Computed values

MoReTe4 (molybdenum rhenium telluride) (space group P-6m2) by SCAN → N(E) within ~0.2 eV of E_F 0.341 states/eV per atom, spin polarization P close to the Fermi level 66.38 %, largest local magnetic moment (spin contribution) 0.787 μB
rock-salt HfN (space group Fm-3m) by r²SCAN → N(E) within ~0.2 eV of E_F 0.295 states/eV per atom, mean Fermi velocity ⟨v_F⟩ 11.21 10⁵ m/s
intermetallic Co2AlPb2 (space group P-3m1), +2% (0001) biaxial strain by LDA → N(E) within ~0.2 eV of E_F 0.849 states/eV per atom, E_strain 6.241 meV per atom, ⟨σ_∥⟩ (tension positive) 2.914 GPa
Pb4Sn3Ge (lead tin germanide) (space group P-43m) by rSCAN → N(E) within ~0.2 eV of E_F 0.167 states/eV per atom
TlSe (thallium selenide) (space group F-43m) by PBE → N(E) within ~0.2 eV of E_F 0.681 states/eV per atom, mean Fermi velocity ⟨v_F⟩ 4.218 10⁵ m/s, structural energy difference relative to the I4/mcm form 92.20 meV per atom
NaGa4 (space group I4/mmm), +1% uniaxial strain along [001] by r²SCAN → N(E) within ~0.2 eV of E_F 0.180 states/eV per atom, E_strain 0.784 meV per atom, tension-positive uniaxial stress 1.243 GPa
InScO3 (indium scandium oxide) (space group Pm-3m) by vdW-DF-C09 → N(E) within ~0.2 eV of E_F 0.529 states/eV per atom
Ni4GeSi3 (space group R3), -1.2% biaxial strain in the (0001) plane by PBEsol → N(E) within ~0.2 eV of E_F 0.369 states/eV per atom
NbMnSi (space group P-62m) by PBEsol → N(E) within ~0.2 eV of E_F 0.685 states/eV per atom, spin polarization P close to the Fermi level 40.41 %, largest local magnetic moment (spin contribution) 0.679 μB
As3HfSeZr (space group P4mm), (110) plane strained biaxially by +3%, remaining dimensions unchanged by LDA → N(E) within ~0.2 eV of E_F 0.199 states/eV per atom, E_strain 30.12 meV per atom, ⟨σ_∥⟩ (tension positive) 8.026 GPa
intermetallic CoAg3 (space group P-6m2), +2% (0001) biaxial strain by RPBE → N(E) within ~0.2 eV of E_F 0.743 states/eV per atom, mean Fermi velocity ⟨v_F⟩ 4.317 10⁵ m/s, spin polarization P close to the Fermi level -60.28 %, largest local magnetic moment (spin contribution) 1.890 μB
NbVN2 (niobium vanadium nitride) (space group P-6m2) by MS2 → N(E) within ~0.2 eV of E_F 0.119 states/eV per atom
SnGe (tin germanide) (space group F222), -3.6% (100) biaxial strain by SCAN → N(E) within ~0.2 eV of E_F 0.384 states/eV per atom
C15 TiCo2 (space group Fd-3m) by PBE → N(E) within ~0.2 eV of E_F 1.441 states/eV per atom
ClCuMgP (space group R3m) by PBE+D3(BJ) → N(E) within ~0.2 eV of E_F 0.268 states/eV per atom, mean Fermi velocity ⟨v_F⟩ 6.148 10⁵ m/s
Ti2NbN3 (titanium niobium nitride) (space group P-3m1) by PBE → N(E) within ~0.2 eV of E_F 0.458 states/eV per atom
AgIn (space group P-6m2), +4.5% biaxial strain in the (0001) plane by WC+SOC → N(E) within ~0.2 eV of E_F 0.321 states/eV per atom, mean Fermi velocity ⟨v_F⟩ 11.05 10⁵ m/s
NbWO4 (niobium tungsten oxide) (space group Cmmm), pressure: 6 GPa by PBE → N(E) within ~0.2 eV of E_F 0.479 states/eV per atom
intermetallic Mo3Sn (space group P6_3/mmc) by PBE → N(E) within ~0.2 eV of E_F 0.634 states/eV per atom
intermetallic Ag2Cd (space group Immm), +2.4% (001) biaxial strain by PBE → N(E) within ~0.2 eV of E_F 0.294 states/eV per atom, ⟨σ_∥⟩ (tension positive) 2.624 GPa
intermetallic SrTl2 (space group P6_3/mmc) by PBE → N(E) within ~0.2 eV of E_F 0.270 states/eV per atom
AsInS4, isolated sheet, isotropic in-plane strain of +4% by revPBE (remark: doubtful: the average over energy may be far from the value at the Fermi level itself, and can even change the other way) → N(E) within ~0.2 eV of E_F 0.475 states/eV per atom
C2N3Ti5 (space group I4/mmm) by optB86b-vdW → N(E) within ~0.2 eV of E_F 0.340 states/eV per atom
Mo6AlSi (space group Pm-3) by r²SCAN → N(E) within ~0.2 eV of E_F 0.490 states/eV per atom